Simulation summary

## TaN (P-62m), C trapped at a vacancy of N, C next to 5 Ta, including the vacancy's formation, C taken from CH4 with release of H2, removed N referred to the pure element
PBEsol on rescaled r2SCAN geometries results
remark: not checked against measurements
heat of solution without zero-point correction: 2.70 eV
heat of solution with the ZPE correction calculated in r2SCAN: 2.18 eV

## TaSi2 (#180), tantalum-site rhodium, Δμ_i ≤ 0 and vacancy E_f ≥ 0 as the only bounds on the rich limits, no limits from other compounds
PBEsol on r2SCAN geometries results
remark: not checked against measurements
solution energy of Rh under Ta-rich conditions, relative to bulk Rh: 0.91 eV
solution energy of Rh under Si-rich conditions, relative to bulk Rh: -0.84 eV

## HfB2 (#191), hafnium-site platinum
r2SCAN meta-GGA results
remark: not checked against measurements; may not be converged with the cell's size
solution energy of Pt relative to bulk Pt and bulk Hf: 5.77 eV

## Ti5Si3 (#193), Br trapped at a vacancy of Ti, lowest in energy of the symmetry-distinct Ti sites, Br coordination: 5 Ti + 3 Si, incl. vacancy formation relative to elemental Ti, HBr reacting to give trapped Br and free H2
PBEsol on rescaled r2SCAN geometries results
remark: not checked against measurements
heat of solution without zero-point correction: 2.56 eV
heat of solution with the ZPE correction calculated in r2SCAN: 2.57 eV